formula & space group & case & method & remark & result \\
\hline
niobium carbide & Fm$\bar{3}$m & Al$_{C}$, rich limits from the elemental reference phases or the onset of spontaneous vacancy formation, neglecting secondary compound phases & r2SCAN & not checked against measurements & defect formation energy of dissolved Al, Nb-rich chemical potentials, bulk Al reference 4.77 eV; defect formation energy of dissolved Al, C-rich chemical potentials, bulk Al reference 4.84 eV \\
ditantalum nitride & P$\bar{3}$1m & one F atom captured by the Ta monovacancy, F neighboring 3 Ta and 3 N, vacancy creation included, reference states: F$_{2}$(g) for added F, elemental tantalum for removed Ta & RPBE on rescaled r²SCAN geometries & not checked against measurements & E$_{sol}$ (no ZPE) -0.05 eV; ZPE-corrected solution energy (ZPE from r2SCAN) -0.01 eV \\